{"compound": "cubic Zn2Ta3N", "space_group": "P4132", "method": "DFT (r2SCAN)", "elongation of the equilibrium shape": 1, "flatness of the equilibrium shape": 1, "mean surface energy of the equilibrium shape [J/m²]": 2.64, "formation energy of a 5 nm particle [eV per atom]": -0.334, "sphericity of the equilibrium shape": 0.98}
{"compound": "rhombohedral Sc4TeS2(10-17)", "space_group": "R-3m", "method": "DFT (r2SCAN)", "surface energy [J/m²]": 0.65}
{"compound": "tetragonal Ga2Rh2Ac", "space_group": "P4/nmm", "method": "DFT (r2SCAN)", "theoretical band gap [eV]": 0.00}
{"compound": "tetragonal In2AgAsS2", "space_group": "I-4m2", "system": "neutral S monovacancy (V_S), sulfur-rich environment", "method": "DFT (r2SCAN)", "formation energy [eV]": 2.24}